DFT results

| Crystal | Space group | Case | Theory | Result |
|---|---|---|---|---|
| monoclinic NiP₂ | - | +3% equibiaxial strain in (010) | GAM | lowest optical phonon at the zone centre (negative if imaginary) 127.4 cm⁻¹ |
| Rb2TaSI5 | I4mm | on the lattice of Rb2TaSBr5 | PBEsol | lowest optical phonon at the zone centre (negative if imaginary) -35.41 cm⁻¹ |
| Al1 In1 P1 Sb1 | #25 | at the lattice parameters of InAlAsSb | PBEsol | lowest optical phonon at the zone centre (negative if imaginary) 36.95 cm⁻¹ |
| Bi2 Mg1 O6 | #12 | - | HISS+SOC | lowest optical phonon at the zone centre (negative if imaginary) -143.4 cm⁻¹ |
| N1 Ti1 | #187 | - | MACE-MPA-0 (machine-learned potential) | lowest optical phonon at the zone centre (negative if imaginary) 420.0 cm⁻¹ |
| Ir5Co3 | P4/mmm | - | PBEsol | lowest optical phonon at the zone centre (negative if imaginary) 69.05 cm⁻¹ |
| CsK4CuO2Se | P4/mmm | +1.5% uniaxial strain along [001], other dimensions held | r2SCAN+D3(BJ)-ATM | lowest optical phonon at the zone centre (negative if imaginary) 51.80 cm⁻¹; mean electronic relative permittivity 3.196; long-wavelength refractive index (mean over directions) 1.788 |
| omega-phase Ti | - | ε = +1.5% along [0001], all other strain components zero | HSE06 | lowest optical phonon at the zone centre (negative if imaginary) 124.0 cm⁻¹ |
| Ge1 In2 N4 Zn1 | #121 | - | r2SCAN | lowest optical phonon at the zone centre (negative if imaginary) 140.7 cm⁻¹; mean lattice thermal conductivity at 300 K 38.88 W/(m K); lattice thermal conductivity across the c axis at 300 K 38.59 W/(m K); mean lattice thermal conductivity at 300 K with a single isotope of each element 40.20 W/(m K) |
| B1 Ba1 F1 O3 Zn1 | #174 | +3% equibiaxial strain in (112̄0), other strain components zero | r2SCAN | lowest optical phonon at the zone centre (negative if imaginary) 94.17 cm⁻¹; mean electronic relative permittivity 2.845; long-wavelength refractive index (mean over directions) 1.687 |
| Cu2 Pd1 | #12 | - | r2SCAN | lowest optical phonon at the zone centre (negative if imaginary) 106.3 cm⁻¹ |
| Al2 In2 N7 Sc3 | #166 | -2% equibiaxial strain in (0001) | r2SCAN | lowest optical phonon at the zone centre (negative if imaginary) 78.62 cm⁻¹ |